Computed values

When Cu4 Ga2 Zn3 (P4/mmm, No. 123) is calculated with r2SCAN+rVV10, the bulk elastic modulus is 124 GPa.
We ran r2SCAN+rVV10 on BiTiO3Br (C2/m) and found that its E_f is -2.29 eV atom⁻¹.
When Ag1 In1 S5 Zn3 (P1, No. 1) is calculated with hybrid DFT (HSE06), the calculated Eg is 2.41 eV.
We ran DFT (r2SCAN) on Cu1 Er3 In3 Pd2 (P-62m, No. 189) and found that its shear modulus is 44 GPa and its Young's modulus of elasticity is 113 GPa.
When C27 O1 Ta18 Zr18 (C2/m, No. 12) (no spin) is calculated with DFT (r2SCAN), the E_f is -0.91 eV atom⁻¹.
We ran DFT (r2SCAN) on a neutral tellurium vacancy in Ge5 Te6 (R-3m, No. 166) (Te-rich) and found that its formation energy is 0.52 eV.
We ran hybrid DFT (HSE06) on WO3 (Pnma) and found that its magnetization M is 0.00 μB/atom.
We ran DFT (r2SCAN) on the (100) surface of Th3Ga2 (P4/mbm) and found that its vacuum work function is 3.43 eV.
When Ta3Ru5B2 (P4/mbm) (temperature: 1600) is calculated with PET-MAD, by classical dynamics, the linear thermal expansivity α averaged over 300–1600 K in MD with a foundation potential is 7.6 ×10⁻⁶ K⁻¹.
When Ga24 In7 Mn1 N32 (P-43m, No. 215) is calculated with r2SCANh (remark: the magnetic order is undecided), the magnetization M is 0.06 μB/atom.
When RhGe15Te8Se8 (P1) is calculated with DFT (r2SCAN), the magnetization M is 0.00 μB/atom.
When the (320) face of wurtzite-derived zinc silicon nitride is calculated with r2SCAN+rVV10 (remark: may be polar), the surface energy is 2.61 J/m².